Q: What does r²SCAN ΔSCF on r²SCAN+rVV10 geometries give for an F atom (in BF2; bonded to B, and to Al of the surface) of reacted BF3 (split into BF2 (on Al and N) and F (on Al)) on clean AlN(10-10) (coverage 1.08 per nm²) (remark: its lab check passed, but had no case like this; other products may be lower)?
A: The core-level F 1s binding energy (from the vacuum level of the adsorbate-free surface, calibrated to one measured line) is 693.31 eV.

Q: What does LDA give for polar orthorhombic (Pca21) ZrO2 with Y on 6.25% of the cation sites and W on 3.12% of the cation sites (stress-free, one quasi-random Zr29Y2WO64 cell)?
A: The mean static permittivity (at fixed strain) is 25.1, the static permittivity along the long axis a (at fixed strain) is 21.6, the static permittivity along b (at fixed strain) is 27.5 and the static permittivity along the polar axis c (at fixed strain) is 26.1.

Q: What does TASK give for an O vacancy in the interfacial region of orthorhombic HfO2(100) on amorphous SiO2 (0.3 Å into the orthorhombic HfO2 from interface 1, at a site bonded to 2 Hf + 1 Si) (remark: one site in one model; the same calculation in HSE06 missed its lab check)?
A: The transition level above valence band of orthorhombic HfO2 (+2/0) is 3.38 eV, the transition level above valence band of orthorhombic HfO2 (0/-1) is 4.66 eV and the transition level above valence band of orthorhombic HfO2 (-1/-2) is 4.61 eV.

Task: estimate the r²SCAN+rVV10 result for the band of the umbrella of SiH3 bonded to Si (one mode per cell) at the reacting site after the step Si2H6(g) → Si2H5* + H* (at the two atoms of one dimer (bare Si and bare Si)) on Si0.5Ge0.5(001)-2×1 (clean) (2.5 nm² cell) (remark: the product may have lower forms).
Answer: harmonic wavenumber 855 cm-1 and harmonic wavenumber with D in place of H 637 cm-1

Task: estimate the r²SCAN with semicore states result for an O atom (bonded to 2 In and 1 Ga at 1.85 to 2.12 Å) in amorphous In-Ga oxide (In:Ga = 2:1) (defect-free, quenched sample 8) (remark: such values missed their lab check; a learned potential made the glass).
Answer: quadrupole coupling C_Q of ¹⁷O 5.90 MHz

Q: What does r²SCAN+rVV10 give for the ligand transfer Cl* + Al(CH3)3 → CH3* + AlCl(CH3)2, which hands CH3 to a top Ga atom (originally bonded to 3 N and 2 Cl) on GaN(0001), with three Cl for every four top Ga atoms (1.05 nm² cell) (remark: other bonds change too; the polar slab has an unscreened field)?
A: The length of the new C-Ga bond in the product is 1.95 Å.

Q: What does HSE06 give for Pt on Si's site next to S on Si's site in diamond cubic Si (Fd-3m) (net spin 1 μB at charge +1 and 2 μB at charge 0) (remark: the spin is unsure)?
A: The mass-weighted displacement ΔQ between the charge states (+1/0) is 1.50 amu^½ Å and the largest displacement of an atom between the charge states (+1/0) is 0.10 Å.

Q: What does HISS give for H_i near the amorphous-SiO2/β-Ga2O3(-201) heterointerface (0.1 Å into the β-Ga2O3 from interface 2, bonded to 1 O at charge +1, bonded to 1 Ga at charge -1, Fermi level at the VBM of β-Ga2O3, against H2 molecules) (remark: one site in one model; the H stays a proton, with its electrons on the stack's own atoms; not checked against measurements)?
A: The formation energy (charge 0) is 1.24 eV.

Task: estimate the r²SCAN on HSE06 geometries result for the Y_Zr–F_O center in ordered Hf0.5Zr0.5O2 (Pc) (polar orthorhombic phase, Hf and Zr in alternate (001) planes, charge -1, spin 1/2, on the O site with 1 Hf and 2 Zr at a mean 2.11 Å, about C1 symmetry) (remark: this charge is never the stable one).
Answer: net spin on all the F atoms 0.02 electrons, net spin on all the Hf atoms 0.13 electrons, net spin on all the O atoms 0.28 electrons, net spin on all the Y atoms 0.00 electrons and net spin on all the Zr atoms 0.58 electrons

Q: What does a mean-field microkinetic model on rev-vdW-DF2 (worse than guessing on published processes) give for thermal ALD of TiN on N/Ti-terminated TiN(100) from TiCpCl3, then NH3, then H2 (doses: 10 Pa for 2 s then 100 Pa for 10 s then 100 Pa for 10 s, with 5 s purges) (remark: this model missed its lab check; the model lacks some of a nitride's states, so a lack of growth may be false; the model has no sink for the precursor's carbon, so any that stays limits growth; no sign that the precursor is stable; rests on which adsorbates are assumed to crowd each other; the precursor may go on decomposing, so the real window may end far lower; the film may be impure)?
A: The highest temperature of the ALD window (scanned from 50 to 400 °C) is 400 °C.

Q: What does PBEsol give for Pca2₁ ZrO2 with 6.25% Er on cation sites, compensated by vacancies on 1.56% of O sites ((111) film at 0% biaxial strain, one quasi-random Zr30Er2O63 cell, lowest unconstrained path found for polarization reversal in 32 formula units) (remark: not checked against measurements)?
A: The switching barrier is 27.9 meV per formula unit.

Q: What does ωB97M(2) with measured sublimation enthalpies give for the reaction 2 Zn(C2H5)2(g) + WO2Cl2(g) → W(s) + 2 Zn(C2H5)Cl(g) + C2H4(g) + 2 CO(g) + 3 H2(g) (remark: the same calculation in ωB97M-V missed its lab check)?
A: The reaction enthalpy at 298 K is 2.51 eV.